Computed values

We ran r²SCAN on HSE06 geometries on Mg on Hf's site next to Ta on Hf's site in HfZrO4 in Pc (polar orthorhombic phase, Hf and Zr in alternate (001) planes, charge 0, spin 1/2, about C1 symmetry, nucleus: Hf with 7 O at 2.02 to 2.27 Å, 2.27 Å from the atom with the most spin) and found that its Voronoi spin population of the atom is -0.012 electrons.

When the Ga-Ti pair (Ga(Al)–Ti(Al)) in wurtzite aluminium nitride in P6₃mc (charge 0, spin 1/2, about C1 symmetry, nucleus: Ga with 4 N at 1.93 to 1.96 Å, part of the defect, 3.19 Å from the atom with the most spin) is calculated with r²SCAN on HSE06 geometries, the Voronoi spin population of the atom is 0.011 electrons.

When the Si-Sr pair (Si(La)–Sr(La)) in hexagonal lanthanum sesquioxide in P-3m1 (charge +1, spin 1/2, about C1 symmetry, nucleus: La with 7 O at 2.34 to 2.77 Å, 2.77 Å from the atom with the most spin) is calculated with r²SCAN on HSE06 geometries (remark: a lower, rearranged state exists), the Voronoi spin population of the atom is -0.006 electrons.

We ran r²SCAN on HSE06 geometries on the Cl-N pair (Cl(C)–N(C)) in 4H-carborundum in P6₃mc (4H polytype, charge -1, spin 1/2, on the hexagonal site of C and the hexagonal site of C, about C1 symmetry, nucleus: C with 4 Si at 1.88 to 1.89 Å, 4.42 Å from the atom with the most spin) and found that its Voronoi spin population of the atom is 0.016 electrons.

When the F-Zr pair (F(O)–Zr(Hf)) in monoclinic hafnium(IV) oxide (charge 0, spin 1/2, on the O site with 3 Hf at a mean 2.08 Å, about C1 symmetry, nucleus: Hf with 7 O at 2.04 to 2.25 Å, 5.79 Å from the atom with the most spin) is calculated with HSE06, the Voronoi spin population of the atom is 0.002 electrons and the d-orbital spin population in the atom's PAW sphere is 0.002 electrons.

When Cl on O's site next to Y on Al's site in α-Al2O3 in R-3c (charge 0, spin 1/2, about C1 symmetry, nucleus: O with 3 Al at 1.80 to 1.91 Å and 1 Y at 2.16 Å, 2.16 Å from the atom with the most spin) is calculated with r²SCAN on HSE06 geometries (remark: this charge is never the stable one), the Voronoi spin population of the atom is 0.047 electrons.

We ran PBEsol on HSE06 geometries on O on As's site next to Se on As's site in zinc-blende GaAs in F-43m (charge +1, spin 1/2, about Cs symmetry, nucleus: Ga with 4 As at 2.44 to 2.46 Å, 4.09 Å from the atom with the most spin, mean of 2 alike) (remark: this charge is never the stable one) and found that its Voronoi spin population of the atom is 0.025 electrons.

When the Se-Se pair (Se(Si)–Se(Si)) in diamond cubic elemental silicon (charge +1, spin 1/2, about D3d symmetry, nucleus: Si with 4 Si at 2.35 to 2.37 Å, 3.74 Å from the atom with the most spin, mean of 12 alike) is calculated with HSE06 (remark: probably depends on the cell's size; sensitive to the k-mesh), the Voronoi spin population of the atom is 0.008 electrons, the s-orbital spin population in the atom's PAW sphere is 0.001 electrons and the atomic p spin population ρp (PAW sphere) is 0.001 electrons.